Simulation summary

Within HSE12, orthorhombic Ca2Pt5AuAl4 (No. 65) is found to have a calculated energy band gap of 0.00 eV. rhombohedral TlAu2Sb (No. 166) was studied in HSE06, where its calculated energy band gap equals 0.00 eV. orthorhombic Ga3AlNAs3 (No. 25) was studied in HSE06, where its calculated energy band gap equals 0.80 eV. cubic lithium hexafluoroniobate (LiNbF6) (No. 225) was studied in PBE0, where its calculated energy band gap equals 8.31 eV. Mg3Zn5Ge4 (P-43m) was studied in WC, where its calculated energy band gap equals 0.00 eV. Within HSE06, Cd2Mg2SeS3 (C2) is found to have a calculated energy band gap of 2.99 eV. Within evGW0@r2SCAN, Cu2CdSnTe3S (Cm) is found to have a calculated energy band gap of 0.30 eV. Within HSE06, orthorhombic CsMgCuSe2 (No. 67) is found to have a calculated energy band gap of 3.38 eV. orthorhombic Na2AgBi (No. 63) was studied in GW (G0W0 from r2SCAN), where its calculated energy band gap equals 0.73 eV. tetragonal AgAlSnS4 (No. 82) ((001) biaxial strain, ε = -0.8%) was studied in PBEsol, where its calculated energy band gap equals 1.58 eV. Within PBEsol+SOC, cubic TiCuAl2 (No. 225) is found to have a calculated energy band gap of 0.00 eV. Within PBEsol, tetragonal TiPt4 (No. 87) is found to have a calculated energy band gap of 0.00 eV. Within HISS, orthorhombic Sc4As3S (No. 65) ((001) biaxial strain, ε = -2%) is found to have a calculated energy band gap of 0.00 eV. Y4S4TeSe (C2/m) was studied in HSE06, where its calculated energy band gap equals 2.63 eV. Within HSE06, beta-KrF2 (P42/mnm) (at 1 GPa) is found to have a calculated energy band gap of 4.66 eV. trigonal Nb3AlCN (No. 164) was studied in SCAN+rVV10, where its calculated energy band gap equals 0.00 eV. Within HSE06, TiMoSi2C4 (P3m1) is found to have a calculated energy band gap of 0.00 eV. trigonal InAl5As3Sb3 (No. 156) was studied in revM11, where its calculated energy band gap equals 5.18 eV. Ga2Al3PSb4 (R3m) was studied in rSCAN, where its calculated energy band gap equals 0.36 eV. monoclinic In3GaTeS3 (No. 6) ((001) biaxial strain, ε = +0.5%) was studied in HSE06, where its calculated energy band gap equals 1.84 eV. monoclinic NaAlSe2 (No. 5) (uniaxial [010] strain of +1.2%) was studied in RS-DDH, where its calculated energy band gap equals 4.97 eV. cubic Pd4SnBi (No. 216) (using the Ag4SnBi cell parameters) was studied in r2SCAN-L, where its calculated energy band gap equals 0.00 eV. Within HSE06, monoclinic Sr2Ga2Al2TeS7 (No. 8) (uniaxial [100] strain of +2.4%) is found to have a calculated energy band gap of 3.78 eV. Within r2SCAN, cubic MgScCu2 (No. 225) ((111) biaxial strain, ε = -2%) is found to have a calculated energy band gap of 0.00 eV. Al3InS6 (R3) (on the lattice of Sc3InS6) was studied in MS1, where its calculated energy band gap equals 1.48 eV. Within PBE0-1/3, Ca2SeH2 (P-3m1) is found to have a calculated energy band gap of 3.50 eV. Within HSE06, tetragonal CuHg2ScSe4 (No. 82) is found to have a calculated energy band gap of 1.59 eV. orthorhombic CsGaH2 (No. 63) was studied in PBEsol, where its calculated energy band gap equals 0.96 eV. Rh3Mg2In (P4/mmm) was studied in HSE06, where its calculated energy band gap equals 0.00 eV. Within WC, rhombohedral CaMgSe2 (No. 166) is found to have a calculated energy band gap of 2.48 eV. hexagonal MgSn5 (No. 189) (uniaxial [0001] strain of +0.75%) was studied in r2SCAN, where its calculated energy band gap equals 0.00 eV. hexagonal Ba2Ag2SnAs (No. 187) was studied in HSE06, where its calculated energy band gap equals 0.00 eV.